Computed values

compound & symmetry & case & method & remark & result \\
\hline
an O vacancy with 2 La in place of 2 Hf beside it near the interface of amorphous HfO2 on amorphous SiO2 & - & 2.7 Å into the amorphous HfO2 from interface 1 & HISS & one site in one model; a metastable level in HSE06; includes a wider rearrangement of the stack; the same calculation in HSE06 missed its lab check & defect level (+1/0) above E$_{V}$ of a-HfO$_{2}$ 1.25 eV \\
hydroxylated α-Al2O3(0001), with 15.3 bridging OH per nm² & - & Cl atom (in ClZr; bonded to Zr) of the adsorbed product of the step O-H* + (O)2ZrCl2* → (O)3ZrCl* + HCl (earlier: ZrCl4 binds at O-H and loses Cl as HCl, then the grafted group loses Cl as HCl to another O-H), coverage 0.73 per nm² & r²SCAN+rVV10 & the product may have lower forms & length of the Cl–Zr bond 2.43 Å; height h above the top non-H atom of the adsorbate-free slab 3.3 Å \\
Al8SbAs7 & F-43m & interstitial Si, an ordered alloy, in the growth that favours it most, with chemical potentials relative to the elements of 0 eV for Si & r²SCAN with HSE06 band edges & a lower state may be missing; an unsure finite-size correction; not checked against measurements & formation energy E$_{f}$ of the defect with charge +4 for a Fermi level at the top of the valence band 2.00 eV; formation energy E$_{f}$ of the defect with charge +3 for a Fermi level at the top of the valence band 2.27 eV \\
monoclinic HfO2 & P21/c & C on O's site next to Mg on Hf's site, charge +1, spin 1/2, on the O site with 3 Hf at a mean 2.08 Å, about C1 symmetry, nucleus: O with 1 C at 1.41 Å, 2 Hf at 2.22 to 2.42 Å and 1 Mg at 2.34 Å, 1.41 Å from the atom with the most spin & DFT-HSE06 & - & ¹⁷O HFC principal value A$_{ii}$ (lowest in magnitude) 0.03 MHz; intermediate-magnitude principal value of the ¹⁷O hyperfine tensor -1.05 MHz; ¹⁷O HFC principal value A$_{ii}$ (greatest in magnitude) -63.7 MHz; core-polarisation term of the isotropic ¹⁷O HFCC 16.3 MHz \\